DFT results

An aluminum atom occupying a germanium lattice site in Ge3 Ir2 Ti3 (P-62m) (1 in every 9 substituted) was studied in DFT (LDA) (remark: doubtful: it includes the strain energy of another functional's geometry), where its substitutional energy equals -0.13 eV.

Within r2SCAN+SOC, Au substituting for Ta (site 1 of 2) in TaSe3 (P21/m) (1 in 12) (remark: doubtful: it includes the strain energy of another functional's geometry) is found to have a substitutional energy of 4.82 eV.

Hf substituting for Zr (9-fold site) in Zr2Ni2Si3 (P21/m) (1 in 8) was studied in BEEF-vdW, where its substitutional energy equals 0.40 eV.

A chlorine atom occupying an oxygen lattice site (2-fold site) in H4 O4 P2 Zn1 (Pmma) (1 in every 16 substituted) was studied in DFT (LDA) (remark: doubtful: it includes the strain energy of another functional's geometry), where its substitutional energy equals 4.71 eV.